DFT results

compound & symmetry & system & theory & barrier height for electron injection from GaAs (HSE06) [eV] & HSE06 valence band offset (hole barrier) from GaAs [eV] & lower of the HSE06 electron and hole injection barriers from GaAs [eV] \\
\hline
zircon-type YAsO4 & I41/amd & (100) surface, atoms: as cut, against: GaAs & band alignment (HSE06, as a correction to r2SCAN) & 1.26 & 3.57 & 1.26 \\